First-principles data

Within rev-vdW-DF2, Al(C2H5)2Cp adsorbed on Al/Ni-terminated NiAl(110) (remark: some starts fell apart, so it may be short-lived) is found to have a minimum adsorbate–surface Al–Ni distance of 2.59 Å, a shortest aluminum-aluminum bond from adsorbate to surface of 2.72 Å, a minimum adsorbate–surface C–Ni distance of 2.09 Å, a minimum adsorbate–surface C–Al distance of 2.16 Å, a r_max(Al–C), adsorbate-internal bonds of 2.37 Å and a maximum C-C bond length within the adsorbate of 1.54 Å.